Simulation summary

Calculations on Cs₂AgAuTe₂ (space group P6̄m2) (under uniaxial strain of +1% in the [0001] direction) with PET-OMat-S+D3(BJ) (machine-learned potential) yield a mean atomic volume of 36.8 Å³/atom.